Calculated properties

When thermal ALD of rhodium on Rh(100) from (1,5-cyclooctadiene)(cyclopentadienyl)rhodium and HCOOH (doses: 10 Pa for 2 s then 100 Pa for 10 s, with 5 s purges, cod: 1,5-cyclooctadiene) is calculated with a mean-field microkinetic model on r²SCAN+rVV10//rev-vdW-DF2 (worse than guessing on published processes) (remark: this model missed its lab check; the model has no sink for the precursor's carbon, so any that stays limits growth; no growth of Rh, with solid C favoured; that may be false, as this functional puts deposition too far uphill), the net growth per cycle (GPC) of Rh at 100 °C is 0.00 atoms/nm², the net growth per cycle (GPC) of Rh at 200 °C is 0.00 atoms/nm² and the net growth per cycle (GPC) of Rh at 300 °C is 0.00 atoms/nm².